Computed values

Calculations on an O atom (bonded to 1 Ga and 2 Zn; 2.55 Å from the defect) at interstitial H (charge -1; as H on metal; nearest metals Zn at 1.6 Å, Zn at 2.0 Å, Zn at 2.6 Å, Ga at 3.1 Å and Ga at 3.2 Å) in a-InGaZnO4 (low density, 5.53 g/cc) with HSE06 on r2SCAN geometries (remark: such values missed their lab check; a learned potential made the glass; usually not the lowest form at this charge) yield an oxygen-17 quadrupolar coupling C_Q of 3.10 MHz.